DFT results

formula	space group	method	result
Hf2Ti3C4	C2/m, No. 12	r2SCAN	elastic constant C46 6.0 GPa
Ir2CuZn5	I4/mmm, No. 139	r2SCAN	elastic constant C11 292 GPa; elastic constant C12 89.8 GPa; elastic constant C13 145 GPa; elastic constant C33 239 GPa; elastic constant C44 87.3 GPa; elastic constant C66 41.6 GPa
CuNi2Se4	Cmmm	r2SCAN	elastic constant C11 121 GPa; elastic constant C12 65.8 GPa; elastic constant C13 61.4 GPa; elastic constant C22 125 GPa; elastic constant C23 58.3 GPa; elastic constant C33 145 GPa
Ba2AuBi2	C2/m, No. 12	r2SCAN+rVV10	elastic constant C46 2.6 GPa